First-principles data

amorphous oxide of In and Zn in the atomic ratio 1:1, Zn atom (bonded to 5 O; 3.90 Å from the defect) at interstitial H (charge -1; as H on metal; nearest metals In at 1.8 Å, In at 1.9 Å, Zn at 2.9 Å, Zn at 3.0 Å and Zn at 3.2 Å); LAK on r²SCAN geometries (remark: such values missed their lab check; a learned potential made the glass; usually not the lowest form at this charge); C_Q (e²qQ/h) of ⁶⁷Zn -21.3 MHz
h-BN-like ZnO with 8.33% Ga and 4.17% compensating vacancies on the cation sublattice, constrained to be planar, fully relaxed, single Zn42Ga4O48 SQS; DFT (r2SCAN) (remark: not checked against measurements); relative energy (wurtzite phase = 0) 93.0 meV per formula unit
diamond cubic elemental silicon (Fd-3m), platinum on a lattice site adjacent to hydrogen in an interstitial position (Pt_Si–H_i), lowest-energy configuration for each charge state; DD-r²SCAN (remark: the spin is unsure); defect relaxation volume in charge state -1 at E_F = E_VBM 0.7 Å³; relaxation volume for q = -1, E_F at the CBM 3.4 Å³; biaxial strain coefficient of the defect formation energy ((001) plane, tensile positive), lowest value over all orientations, charge state -1, Fermi energy at the valence-band edge -55 meV/%; biaxial strain coefficient of the defect formation energy ((001) plane, tensile positive), highest value over all orientations, charge state -1, Fermi energy at the valence-band edge 52 meV/%; strain sensitivity of the defect formation energy under [110] uniaxial tensile stress, signed minimum over orientations (q = -1, Fermi level at VBM) -91 meV/%; maximum strain derivative of the defect formation energy over orientations, uniaxial tension along [110], charge state -1, Fermi level at the VBM 76 meV/%
hafnium(IV) oxide (HfO2) (Pca21), yttrium at the hafnium position adjacent to hydrogen in an interstitial position (Y_Hf–H_i), charge -1, spin 1/2, about C1 symmetry, nucleus: Hf with 7 O at 2.03 to 2.26 Å, 4.35 Å from the atom with the most spin; hybrid DFT (HSE06) (remark: this charge is never the stable one; the electron may be partly the host's own; the isotropic part lacks core polarization); smallest-magnitude principal value of the ¹⁷⁷Hf hyperfine tensor 16.8 MHz; ¹⁷⁷Hf principal hyperfine coupling constant (middle by magnitude) 17.1 MHz; principal component of A(¹⁷⁷Hf) with the largest absolute value 19.6 MHz
β-Si3N4(0001) with 6.0 NH2 and 6.0 NH per nm², gain peak (mostly the umbrella of CH3 bonded to Si) in the infrared difference spectrum (after less before, reacting groups only, field normal to the surface, 20 cm-1 line width) of the step N-H* + SiMe3(NMe2) → N-SiMe2(NMe2)* + CH4, 1.5 nm² cell; r²SCAN+rVV10 (remark: not checked against measurements; the product may have lower forms); IR intensity gain per cell, expressed as a single line of equal peak height 91 km/mol
GaF3(01-12) at its sixfold site, reaction Ga* + F* + HCOOH(g) → Ga(HCOO)* + HF(g) at a top Ga atom (originally bonded to 6 F), 2.01 nm² cell; r²SCAN+rVV10 (remark: not checked against measurements; a state may be metastable); ΔE of ligand uptake -1.15 eV
OH-terminated α-cristobalite SiO2(101), 4.9 single SiOH/nm², reaction O-Co(C5H5)* + N2H4 → O-Co(NHNH2)* + CpH (co-reactant's ligand exchange; following O-H* + CoCp2 → O-Co(C5H5)* + CpH; the grafted Co is bonded to one O and one OH of the surface), 1.63 nm² surface cell; HSE06-D3(BJ)//r²SCAN+rVV10 (remark: not checked against measurements; its electronic state is in doubt; other bonds change too; the reference surface isn't in its lowest form); energy of reaction between isolated reactants and isolated products 0.09 eV; energy cost of desorbing the gaseous product from the surface 0.12 eV
gas-phase protolysis Cu(acac)2 + (CH3)3CNH2 → Cu((CH3)3CNH)(acac) + Hacac, Hacac: acetylacetone (enol), acac: acetylacetonate; ωB97M-V//ωB97X-D3(BJ) (remark: this method missed its lab check on transition metals' reaction enthalpies); ΔH_rxn at 298 K 96.0 kJ mol⁻¹; Gibbs free energy of the products relative to the reactants at 100 °C and 1 bar 87.2 kJ mol⁻¹; Gibbs free energy of the products relative to the reactants at 200 °C and 1 bar 85.2 kJ mol⁻¹; Gibbs free energy of the products relative to the reactants at 300 °C and 1 bar 83.3 kJ mol⁻¹; Gibbs free energy of the products relative to the reactants at 400 °C and 1 bar 81.5 kJ mol⁻¹
β-Ga2O3 (C2/m), S on O's site next to a vacancy of Ga, on the Ga site with 4 O neighbours at a mean 1.84 Å and the O site with 3 Ga neighbours at a mean 1.87 Å, net spin 1 μB at charge 0 and 0 μB at charge -1; HISS (remark: the same atoms are lower as another defect; such values missed their lab check); ΔE_rel at q = 0, initial geometry q = -1 1.35 eV; S (q = 0, from the q = -1 geometry) 43; ħΩ (charge 0, 0/-1 configuration coordinate) 27 meV; ΔE_rel at q = -1, initial geometry q = 0 1.42 eV; S (q = -1, from the q = 0 geometry) 43; ħΩ (charge -1, 0/-1 configuration coordinate) 29 meV
amorphous In-Ga oxide (In:Ga = 1:1), O atom (bonded to 1 In and 2 Ga; 2.56 Å from the defect) at an O vacancy with one H 4.3 Å away (charge -1; as H on metal; the missing O was bonded to 1 In and 2 Ga; the metals nearest to the vacant site are Ga at 1.6 Å, Ga at 1.7 Å, In at 1.8 Å, Ga at 2.7 Å and Ga at 4.2 Å); HSE06 on r²SCAN geometries (remark: such values missed their lab check; a learned potential made the glass; metals trap two of the electrons, and in HSE06 such forms are almost never as stable as charge +1); ¹⁷O quadrupole coupling constant (C_Q) 6.44 MHz
Ge_Al defect near the interface between amorphous Al2O3 and the amorphous InGaZnO4 beneath it, 4-coordinated site (all O) in amorphous Al2O3, 0.5 Å away from interface 2; HISS (remark: one site in one model; shallow levels aren't counted); only stable charge state within the gap of amorphous InGaZnO4 1 e
gas-phase dissociative electron attachment e⁻ + TeCl(NHtBu) → Te(NHtBu)⁻ + Cl; PBE0-D3(BJ)//ωB97X-D3(BJ) (remark: not checked against measurements); 0 K thermochemical threshold energy 1.28 eV
amorphous oxide of In and Zn in the atomic ratio 5:1, O atom (bonded to 4 In; 2.93 Å from the defect) at an O vacancy holding two H (charge 0; as two H on metals; the missing O was bonded to 3 In; nearest metals In at 2.0 Å, In at 2.3 Å, In at 2.5 Å, Zn at 2.9 Å and In at 3.4 Å); HSE06 on r²SCAN geometries (remark: such values missed their lab check; a learned potential made the glass; the sign means little, as η is near 1); ¹⁷O quadrupole coupling constant (C_Q) -1.69 MHz
amorphous oxide of In and Zn in the atomic ratio 1:5, O atom (bonded to 3 Zn at 1.93 to 1.96 Å), quenched, defect-free, sample ID 4; LAK on r²SCAN geometries (remark: such values missed their lab check; a learned potential made the glass; the sign means little, as η is near 1); ¹⁷O quadrupole coupling constant (C_Q) 4.00 MHz
gaseous CoCl2(py), name: dichloro(pyridine)cobalt; binary-encounter-Bethe (BEB) theory on G0W0 levels//ωB97X-D3(BJ) (remark: not checked against measurements); total ionisation cross section σ_ion for 10 eV electrons 0.00861 Å²; total ionisation cross section σ_ion for 12 eV electrons 0.836 Å²; total ionisation cross section σ_ion for 15 eV electrons 3.32 Å²; total ionisation cross section σ_ion for 20 eV electrons 7.80 Å²; total ionisation cross section σ_ion for 30 eV electrons 14.6 Å²; total ionisation cross section σ_ion for 50 eV electrons 20.7 Å²
clean (-111)-oriented monoclinic ZrO2 surface, C atom (bonded to 3 H and Ga, and to Zr of the surface) of intact adsorbed GaMe3, adsorbate coverage of 0.75 per nm²; r²SCAN+rVV10; minimum C–H bond length 1.09 angstrom; maximum bond distance r_max(C–H) 1.10 angstrom; bond length d(C-Ga) 2.01 angstrom; C(adsorbate)-Zr(surface) bond distance 2.90 angstrom; z coordinate relative to the highest non-hydrogen atom of the slab without adsorbate 1.5 angstrom
a shorted capacitor of polar (Pca21) ZrO2 (001) between RhAl(110) electrodes, 8 cation planes thick, CsCl-type RhAl strained to fit the film, abrupt single-domain model, polarization counted from cubic fluorite; r²SCAN+rVV10 (remark: this method missed its lab check; includes any change in the interface's bonding); n-type SBH difference between polarization states (away from minus toward the electrode) -0.53 eV; effective screening length of the metal–ferroelectric interface -0.038 angstrom
H/Si0.5Ge0.5(100)-(2×1) at a coverage of one H on each dimer atom, etch step (*Ge)GeH3 + *Ge-H → *Ge + *Ge + GeH4(g) (GeH4 leaving, with a neighbour's H; once the site has reacted with 2 H2), 1.22 nm² surface cell; r²SCAN+rVV10 (remark: its k-points omit Γ, so the gap may be too wide; may include the relief of strain in an etched pit; one random arrangement of the alloy); E_HOMO of the reacted slab (E_vac = 0, any gas product removed) -5.17 eV; E_LUMO − E_vac of the slab (after the step, any gaseous product desorbed) -4.51 eV
the gas-phase dissociative ionization e⁻ + Cu(nacnac)(PF3) → Cu(PF3) + nacnac⁺ (rearranged) + 2 e⁻, nacnac: N,N'-dimethyl-2,4-pentanediiminato; B2GP-PLYP-D3(BJ)//ωB97X-D3(BJ) (remark: not checked against measurements); 0 K thermochemical threshold energy 9.21 eV
Ti(CH3)Cl3* → Ti(CH3)Cl2* + Cl* on Al-terminated Al3Ti(110) with 17.1 Al/nm² preadsorbed, surface cell area 1.4 nm²; r²SCAN+rVV10//rev-vdW-DF2 (remark: the same calculation in rev-vdW-DF2 missed its lab check on clean surfaces' barriers; the clean surface was searched harder than the layer; DFT didn't follow the whole path; it binds differently on the clean surface); TS energy shift, covered minus clean surface, gas-referenced 1.38 eV
wurtzite ZnO (P63mc), Cu on Zn's site next to Na on Zn's site, in its lowest form at each charge; hybrid DFT (HSE06) (remark: not checked against measurements); trap level E_t − E_v (0/-1) 0.70 eV; shift per unit pressure of the (0/-1) defect level measured from the valence band edge, E_T − E_V 0 meV/GPa; d(E_C − E_T)/dp, 0/-1 level 16 meV/GPa
Re (P63/mmc), free-standing 3.11 nm thick (10-10) film, 26 atomic layers, both faces Re-terminated and cut 0.80 Å above the next layer; PBEsol + non-self-consistent spin-orbit coupling on rescaled r²SCAN geometries; DOS at E_F 0.749 states/(eV atom)
4H-SiC (P63mc), Cl on C's site next to Ga on Si's site, 4H polytype, charge +1, spin 1/2, on the hexagonal site of C and the hexagonal site of Si, about Cs symmetry, nucleus: C with 4 Si at 1.83 to 1.91 Å, 1.83 Å from the atom with the most spin; PBEsol on HSE06 geometries; isotropic ¹³C hyperfine coupling constant 23.8 MHz; ¹³C anisotropic hyperfine parameter b (A∥ = a + 2b) 1.37 MHz; site spin magnetisation (Voronoi-cell integration) 0.027 electrons
gas-phase dissociative electron attachment e⁻ + Sc(NMe2)2(OH) → Sc(NMe2)2 + OH⁻; r²SCAN-D4//ωB97X-D3(BJ) (remark: not checked against measurements); 0 K thermochemical threshold energy 3.79 eV